Computed values

formula	case	method	remark	log10 of the net rate per site in s⁻¹ at 150 °C, for this reaction in the absence of competing ones	log10 of the net rate per site in s⁻¹ at 250 °C, for this reaction in the absence of competing ones	log10 of the net rate per site in s⁻¹ at 350 °C, for this reaction in the absence of competing ones
bare Ru(0001) surface	reaction Ru(acac)3 → C15H20O6Ru* + H* (by C-H scission; Ru(acac)3 = tris(acetylacetonato)ruthenium) at a full inhibitor layer of bis(dimethylamino)dimethylsilane (bound by SiMe2(NMe2)2 → SiC6H17N2* + ½ H2; 1.9 per nm²), 10 Pa gas pressure, 1.57 nm² cell	transition-state theory on rev-vdW-DF2//r2SCAN+rVV10	not checked against measurements; assumes that the H is carried off; with estimated vibrations	-3.6	-4.2	-4.6